- amorphous Si3N4 surface with 4.3 NH2 nm⁻² and 4.3 NH nm⁻², dicarbonyl(cyclopentadienyl)(ethyl)ruthenium adsorbed on a full inhibitor layer of acetylacetone (enol) (bound by Hacac + NH2* → C5H7O2* + NH3; 3.4 per nm²), 1.16 nm² periodic slab model: r2SCAN+rVV10 (remark: one patch of a glass that a learned potential made; the slab has a lower form) minimum interatomic distance between H of the adsorbed molecule and O of the inhibitor layer 2.37 Å, height of the precursor Ru atom above the topmost heavy atom of the undisturbed layer 2.2 Å, net QTAIM (Bader) charge of the adsorbed species -0.01 e
- gaseous VOF⁻, quartet, anion of: fluorooxovanadium: PBE0-D3(BJ)//ωB97X-D3(BJ) (remark: the doublet is spin-contaminated, so the true gap may differ much) electronic energy difference E(doublet) − E(quartet) 0.52 eV
- low-density a-InGaZnO4 model with ρ = 5.24 g·cm⁻³, Ga atom (bonded to 4 O; 2.59 Å from the defect) at an O vacancy (charge +2; the missing O was bonded to 2 Ga and 1 Zn; nearest metals Ga at 2.2 Å, Zn at 2.3 Å, Ga at 2.6 Å, Zn at 3.0 Å and Ga at 3.3 Å): r2SCAN (remark: such values missed their lab check; a learned potential made the glass; the structure isn't a minimum in HSE06; includes a lasting rearrangement of the glass) ⁷¹Ga quadrupolar coupling constant C_Q 34.7 MHz, EFG asymmetry parameter η 0.37
- metathesis reaction GaF3 + BH3 → GaHF2 + BH2F in the gas phase: transition-state theory with Eckart tunneling on PW6B95-D3(BJ)//ωB97X-D3(BJ) (remark: not checked against measurements; in ωB97M-V at 300 °C it's limited by collisions, so only an upper bound; overstated, as the saddle lies below the reactants) log10(k_∞/cm³ molecule⁻¹ s⁻¹) at 100 °C -9.2, log10(k_∞/cm³ molecule⁻¹ s⁻¹) at 200 °C -9.2, log10(k_∞/cm³ molecule⁻¹ s⁻¹) at 300 °C -9.1, log10(k_∞/cm³ molecule⁻¹ s⁻¹) at 400 °C -9.1
- amorphous TiO2 with 4.1 OH per nm², carrying the product of O-H* + Ru(PhEt)(Et-chd) → O-Ru(PhEt)(Et-chd·H)*, reaction Ru(PhEt)(Et-chd·H)* + H2 → RuH(PhEt)* + Et-chd·H2, 1.46 nm² cell: rev-vdW-DF2//r2SCAN+rVV10 (remark: not checked against measurements; a higher saddle may lie on the way; a lower path may exist; one patch of a glass that a learned potential made; the precursor's own reaction is doubtful; the saddle may be that of another motion) activation energy E_a referenced to the adsorbed state 1.30 eV, transition-state energy relative to the separated reactants 1.21 eV
- aqueous conversion of [Ni(C6H4O2)(OH)(H2O)3]⁻ (octahedral, triplet, ligand bound by 2 phenolic O) to [Ni(C6H4O2)(OH)(H2O)2]⁻ (square pyramidal, triplet, ligand bound by 2 phenolic O), balanced by liquid water; ligand, in any protonation state: catecholate: r2SCAN-D4/SMD//B3LYP-D4 with no outer waters (remark: not checked against measurements) standard Gibbs free energy change at 25 °C 7.6 kJ mol⁻¹
- surface-fluorinated β-Ga2O3(010), 11.6 F nm⁻², ligand transfer F* + AlCl(CH3)2 → Cl* + AlF(CH3)2, which hands Cl to a top Ga atom (originally bonded to 3 F and 2 O; already with 2 Cl in place of as many F), in-plane supercell area: 1.37 nm2: HSE06-D3(BJ)//r2SCAN+rVV10 (remark: not checked against measurements; the surface is metastable, as it has a lower form) initial-state adsorption energy E_ads (negative values indicate binding) -2.14 eV
- Sb in place of one Si atom 0.6 Å below the Si-terminated C54-TiSi2(111) surface, axes a < b < c, Sb relaxes off the site: rev-vdW-DF2 (remark: this method missed its lab check on pure metals; the clean surface is partly reconstructed) substitution energy E_sub with SbH3 gas minus 3/2 H2 as the Sb reservoir and solid Si as the Si reservoir -1.74 eV, ΔE_seg (this site minus the equivalent site at 4.4 Å depth) -1.45 eV
- Ni(CO)4 adsorbed on the α-cristobalite SiO2 (101) surface (4.9 single silanols nm⁻²), molecular adsorbate, areal density 0.61 nm⁻²: rev-vdW-DF2//r2SCAN+rVV10 (remark: the same calculation in r2SCAN+rVV10 missed its lab check) adsorption energy, defined as E(adsorbate/surface) − E(surface) − E(free adsorbate) -0.37 eV
- SiC [F-43m], C-site As at the (111) ISF, charge q = +1, vs. the same site in the bulk on the polar fault's lower-energy side: HSE06 on r2SCAN geometries (VASP) (remark: not checked against measurements; uncertain by about 0.01 eV from the potential step across the fault) E_site (hexagonal stacking, 0.3 Å from the fault midplane toward the anion face) 0.146 eV, E_seg (hexagonal stacking, 2.2 Å from the fault midplane toward the cation face) -0.019 eV, relative energy of the site with local cubic stacking 4.7 Å from the fault midplane on the cation-face side -0.051 eV
- amorphous In-Ga-Zn-O (In:Ga:Zn = 1:2:1), Ga atom (neighbours O at 1.86, 1.87, 1.87 and 1.88 Å; nearest metal Ga at 2.88 Å; 2.31 Å from the defect) at an O vacancy (charge +2; the missing O was bonded to 2 Ga and 1 Zn; nearest metals Zn at 2.2 Å, Ga at 2.3 Å, Ga at 2.3 Å, Ga at 3.0 Å and Ga at 3.2 Å): LAK on r2SCAN geometries (remark: such values missed their lab check; a learned potential made the glass) ⁷¹Ga quadrupolar coupling constant C_Q 9.5 MHz, EFG asymmetry parameter η 0.33
- La on the Zr sublattice paired with a missing O atom at the 180° ferroelectric domain wall on (010) in polar orthorhombic (Pca2₁) ZrO2, Pbca-like wall with tetragonal mode reversed and polar layers in registry, q = +1, defect pair at (0, 0, 0) and (0.25, -0.25, 0.25) in the nonpolar parent cell, 3-fold coordinated O site, one pair per 54 Å² of wall, wall motion with O passing through the cation plane: HSE06 on r2SCAN+rVV10 geometries (remark: not checked against measurements; the defect's form is only metastable; uncorrected for its images' field, which can attract the wall) activation energy for the domain wall to step through the defect (easier direction) 0.698 eV, barrier to the wall stepping through the defect in the less favorable direction 0.851 eV, overall energy barrier for the domain wall to pass the defect, easier direction 0.928 eV, highest overall energy barrier for domain-wall motion past the defect in the harder direction 0.995 eV
- the gas-phase reaction AlH(CH3)Br → Al(CH3) + HBr: ωB97M(2)//PBE0-D3(BJ) (remark: the same calculation in ωB97M-V missed its lab check) 298 K enthalpy of reaction 270.0 kJ mol⁻¹
- cyclo[CH2CH2CH2CH2CH2CH] adsorbed on Pt(111): rev-vdW-DF2 shortest C-Pt distance (adsorbate C, surface Pt) 2.12 Å, max. C-C bond length (adsorbate) 1.53 Å
- pristine Cu(111) compared to a-SiO2 with a surface OH density of 4.1 per nm², initial uptake of HfCl4 after the inhibitor trichloro(propyl)silane (100 Pa; a layer with a one-molecule gap in each cell wherever it stays), partial pressure of the precursor: 10 Pa: transition-state theory on r2SCAN+rVV10 (no better than guessing on published processes) (remark: this method missed its lab check on sticking probabilities; first steps on ideal surfaces, not a film's selectivity; one patch of a glass that a learned potential made; the slab has a lower form; this approach missed its lab check on selectivity; uptake on Cu(111) is rough) log10 of the relative uptake rate on Cu(111) versus SiO2 at 150 °C 0.0
- amorphous SiO2 capacitor with W(110) electrodes and 1.8 excess O atoms per nm², O atom (bonded to 2 Si at 1.64 to 1.72 Å and 1 W at 2.46 Å; 2.5 Å into the amorphous SiO2 from the electrode's outer plane) in a stack: LAK ΔSCF on r2SCAN geometries (remark: atoms' shifts narrowly missed their lab check; one small model of the interface; the stack has a lower, rebuilt form; the shift's zero is unsure by a few tenths of an eV) ΔE_B(O 1s) relative to the a-SiO2 average taken 3–5.5 Å from the metal electrode -0.73 eV
- gaseous C3F3, name: trifluoropropargyl radical: ωB97X-D3(BJ) lowest F Hirshfeld atomic charge -0.04 e, most positive fluorine Hirshfeld atomic charge -0.01 e, lowest C Hirshfeld atomic charge -0.14 e, most positive carbon Hirshfeld atomic charge 0.17 e, lowest Hirshfeld spin population on a single F atom 0.06, highest Hirshfeld spin population among the fluorine atoms 0.10
- N on O's site in amorphous In-Ga-Zn oxide (In:Ga:Zn = 4:1:1), at an O site originally bonded to In at 2.07 Å, In at 2.10 Å, In at 2.23 Å: HSE06 (relaxed in HSE06) (remark: a learned potential made the glass; not checked against measurements, and a related check on crystals missed; one site in one model) effective electron–electron correlation energy U -0.52 eV
- parallel-plate capacitor of wurtzite-type AlN(0001) with both Pt(111) plates grounded, 10-cation-layer film, fcc Pt electrodes strained to the film's lattice, monodomain, sharp interfaces: r2SCAN+rVV10 (remark: the same calculation in HSE06 missed its lab check; an electrode reconstructed) electron Schottky barrier height with polarization pointing away from the interface 3.48 eV, n-type SBH (polarization into the interface) 3.51 eV, Φ_p (P pointing away from the interface) 1.46 eV, p-type SBH (polarization into the interface) 1.42 eV
- the gas-phase dissociative electron attachment e⁻ + POI2 → POI + I⁻: CCSD(T)//ωB97X-D3(BJ) (remark: not checked against measurements) thermochemical threshold at 0 K -2.44 eV
- Si(100)-(2×1), with one F on each dimer atom, etch step (*Si)2(*SiF)GeF + HF(g) → (*Si)(*SiF)GeF2 + *SiH (HF breaking the Ge-Si back bond; Ge in place of the reacting Si atom), 1.18 nm² cell: RPBE//r2SCAN+rVV10 (remark: r2SCAN+rVV10 missed its lab check on barriers) activation energy E_a, referenced to the adsorbed state 1.79 eV, transition-state energy relative to the separated reactants 1.66 eV, reverse barrier 1.14 eV
- TiN [Fm-3m], unsupported (100) film with a thickness of 1.48 nm, made, 7 monolayers: RPBE on rescaled r2SCAN geometries (remark: this method missed its lab check on elements' work functions) WF 2.72 eV
- amorphous In-Ga oxide (In:Ga = 1:1), O atom (bonded to 1 In and 2 Ga at 1.84 to 2.17 Å), defect-free, quenched sample 3: HSE06 on r2SCAN geometries (remark: such values missed their lab check; a learned potential made the glass) ¹⁷O quadrupolar coupling constant C_Q 4.50 MHz
- Rh [Fm-3m], oxygen interstitial at an edge dislocation with Burgers vector b = 1/2⟨110⟩, b = 1/2⟨110⟩, line direction ⟨112⟩, slip plane (111), defect spacing of 9.3 Å along the line: PBEsol distance between O and its closest neighboring atom at the core 1.95 Å, Löwdin charge on O at the dislocation core -0.57 e, core-centre distance of the minimum-energy site 3.3 Å, excess Voronoi cell volume at its preferred segregation site in the solute-free core 4.8 %